DFT results

When a hexagonal Co (0001)/cubic Mg₂Sn (111) junction is calculated with r²SCAN+rVV10, the shortest interatomic distance across the interface is 2.60 Å and the interfacial dipole energy is 2.28 eV.
We ran HSE06 with r²SCAN's spin-orbit shift on WS2 on Mo0.5W0.5Se2 and found that its computed band gap of Mo₀.₅W₀.₅Se₂ is 1.759 eV and its computed band gap of WS₂ is 2.044 eV.
When YGe deposited on GaAs (110) is calculated with r2SCAN meta-GGA, the interfacial energy σ is -0.70 J/m^2.
We ran r²SCAN+rVV10 with dielectric-dependent hybrid r²SCAN band edges on tetragonal Ga₂AsP (100) [zincblende (110)] with a tetragonal ZnSiAs₂ (110) overlayer (remark: not checked against measurements) and found that its valence band offset of ZnSiAs₂ with respect to Ga₂AsP is 0.07 eV and its conduction band offset of ZnSiAs₂ with respect to Ga₂AsP is -0.01 eV.